Simulation summary

crystal; system; method; remark; result
the aqueous cleavage of the Si-N bond of Si(CH3)(NH2)2-NHSiH3 (a cluster model of SiCN) by H2PO4⁻; 3 further explicit waters, etchant at 1 mol/L, associative path; ωB97M-V/C-PCM//B3LYP-D4; "this method missed its lab check; the change with temperature is unreliable; probably overstates the barrier, as another protonated group would leave first; ωB97M-V's Si-N barriers are far below those from measured etch rates"; "log10 of the Eyring rate per bond in s⁻¹ (80 °C, 1 mol/L of etchant) 5.9; log10 of the Eyring rate per bond in s⁻¹ (160 °C, 1 mol/L of etchant) 5.3"
reaction of H₃PO₄(aq) with the low-k SiOCH model cluster Si(OSiH₃)₂(CH₃)-OSiH₃ that cleaves the Si–O bond; extra explicit waters: 3, etchant: 1 M, mechanism: associative; LC-ωPBE-D3(BJ)/SMD//B3LYP-D4; "this method missed its lab check; the change with temperature is unreliable"; "log10 of the Eyring rate per bond in s⁻¹ (80 °C, 1 mol/L of etchant) -1.3; log10 of the Eyring rate per bond in s⁻¹ (160 °C, 1 mol/L of etchant) -0.8"
H₃PO₄ etching of the In-O bond of the In(OH)₂(H₂O)-OSn(OH)₃ cluster (model of an In, Ga, Zn or Sn oxide, e.g. IGZO or ITO) in water; 3 added explicit waters, c(etchant) = 1 mol/L, via initial addition of the new group to the metal; LC-ωPBE-D3(BJ)/SMD//B3LYP-D4; "this method missed its lab check; the metal has fewer neighbors than in many solids, so may react far more easily than its film; the metal may hold too few waters; ωB97M-V's barriers on metals are below measured ones; forms with a further bridge, which can be much lower, were left out"; log10 of the Eyring rate per bond in s⁻¹ (25 °C, 1 mol/L of etchant) 5.5
hydrolytic cleavage of the cadmium–selenium bond of the CdSe model compound Cd(OH)(H₂O)₂-SeH by H2O in an aqueous medium; microsolvated by 3 additional waters, hydrolysis in pure water; PBE0-D3(BJ)/SMD//B3LYP-D4; "this method missed its lab check; the change with temperature is unreliable; the metal has fewer neighbors than in many solids, so may react far more easily than its film; the metal may hold too few waters; ωB97M-V's barriers on metals are below measured ones"; "log10 of the Eyring rate per bond in s⁻¹ (80 °C, in pure water) 3.5; log10 of the Eyring rate per bond in s⁻¹ (160 °C, in pure water) 3.8"